LaSr4 (space group R-3m); DFT (PBEsol); volume: 46.6 Å³/atom
AlB2N2P (space group I-4m2); r2SCAN meta-GGA (remark: without LO-TO splitting); top optical phonon: 957 cm-1